Computed values

- transfer of one oxygen atom from HCHO* to the surface, leaving CH<sub>2</sub>*, on Mo(110) initially covered with 2.3 Cp rings/nm², lateral cell area: 1.75 nm²: rev-vdW-DF2 (remark: this method missed its lab check on clean surfaces' barriers) transition-state energy relative to the adsorbed reactant 0.44 eV, reverse E<sub>a</sub> relative to isolated adsorbed products 2.06 eV
- reaction Rh(EtCp)(chd)* → Rh(cyclo[CH2CHCHCHCHCH])(EtCp)* + H* on Rh(111) precovered with 10.2 H per nm², 1.57 nm² cell, chd: 1,3-cyclohexadiene: r2SCAN+rVV10//rev-vdW-DF2 (remark: the same calculation in rev-vdW-DF2 missed its lab check on clean surfaces' barriers; the slab's lower magnetic state isn't used) transition-state energy relative to the adsorbed reactant 0.70 eV, transition-state energy relative to that on the clean surface, both referenced to the gas phase 0.16 eV